## the aqueous half-reaction [TeOF5]⁻ + 2 H⁺ + 2 e⁻ ⇌ [TeF5]⁻ + H2O
LC-ωPBE-D3(BJ)/SMD//B3LYP-D4 with no outer waters results
remark: the same calculation in ωB97M-V/SMD missed its lab check; the method's mean absolute error on like measurements is 0.44 V
standard electrode potential vs SHE: 1.33 V

## gas-phase electron-impact dissociative ionization e + YCl$_3$(OH$_2$) → YCl$_2$(OH$_2$)⁺ + Cl + 2e
B2GP-PLYP-D3(BJ)//ωB97X-D3(BJ) results
remark: not checked against measurements
reaction threshold energy from thermochemistry at 0 K: 11.28 eV

## W (Im-3m), substitutional Cu (Cu$_{\mathrm{W}}$)
DFT-r2SCAN results
remark: not checked against measurements
Cu defect formation energy (reference: elemental bulk Cu): 1.52 eV

## In-Ga-Zn oxide (amorphous, 10:1:1 metal atomic ratio), O atom (neighbours In at 2.11 Å (which has 5 O), In at 2.19 Å (6 O), In at 2.24 Å (5 O), In at 2.33 Å (6 O)), defect-free, quenched sample 1
DFT-r2SCAN results
remark: not checked against measurements; a learned potential made the glass
initial-state contribution to the O 1s binding energy shift from the average over O atoms in the defect-free film: 0.12 eV

## Zn-doped wurtzite Al$_{0.75}$Sc$_{0.25}$N with 12.5% cation substitution and compensating N vacancies on 4.17% of N sites, stress-free, one quasi-random Al30Sc12Zn6N46 cell, uniform polarization reversal through the layered hexagonal structure
DFT (LDA) results
½ΔP on switching, c-axis component: 100.8 μC/cm²

## gas-phase dissociative ionization e⁻ + GeH3(vinyl) → GeH3⁺ + C2H3 + 2 e⁻
PBE0-D3(BJ)//ωB97X-D3(BJ) results
remark: not checked against measurements
reaction threshold energy from thermochemistry at 0 K: 11.55 eV

## the gas-phase dissociative ionization e⁻ + CF3NO → CF3 + NO⁺ + 2 e⁻, parent molecule: trifluoronitrosomethane
B2GP-PLYP-D3(BJ)//ωB97X-D3(BJ) results
remark: this method's mean absolute error is over its lab check's limit
reaction threshold energy from thermochemistry at 0 K: 10.85 eV

## ZrO$_2$:Ti (Pca2₁, Ti on 6.25% of cation sites), (001) film at -1% biaxial strain, one quasi-random Zr30Ti2O64 cell
HSE06 on r2SCAN+rVV10 geometries results
remark: not checked against measurements
calculated energy band gap (counting any defect levels): 4.71 eV

## beta-Ga$_2$O$_3$ (C2/m), Ti dopant on a Ga site (Ti$_{\mathrm{Ga}}$), in its lowest form at each charge
DD-r2SCAN results
remark: the supercell may bias an open shell's anisotropy; not checked against measurements
strain derivative of the formation energy in charge state 0 under tensile biaxial strain in the (001) plane: -73 meV/%
dE_f/dε (uniaxial stress ∥ [100], tensile ε > 0, q = 0): -6 meV/%

## HfO$_2$:Ti (Pca2₁, Ti on 18.8% of cation sites), stress-free, one quasi-random Hf26Ti6O64 cell
DFT (LDA) results
remark: not checked against measurements
direction-averaged optical permittivity: 5.64

## H$_2$* cracking to 2 atomic H* on a NiAl(110) slab with an Al/Ni mixed termination
RPBE//rev-vdW-DF2 results
remark: DFT didn't follow the whole path
transition-state energy relative to the adsorbed reactant: 0.38 eV
E$_{TS}$ − E(gas-phase reactant): 0.39 eV

## a-HfO$_2$/a-In$_3$GaZn$_2$O$_8$ interface with a nearby oxygen vacancy, 0.0 Å into the amorphous HfO2 from interface 2, total charge +2, reaction: H in the O vacancy + H on a nearby anion → the vacancy + H2
HISS + transition-state theory with a kT/h prefactor results
remark: one path at one site in one model; the reactants have a lower arrangement; not checked against measurements
log10(k$_{forward}$ [s⁻¹]), ZPE included, at 125 °C: 9.1
log10(k$_{forward}$ [s⁻¹]), ZPE included, at 400 °C: 10.9